Computed values

## CsRb2AuBr4 in I4/mmm
r²SCAN+rVV10 results
ρ: 4.40 g cm⁻³
energy above the convex hull of competing phases: 157 meV per atom
cohesion energy: 2.94 eV per atom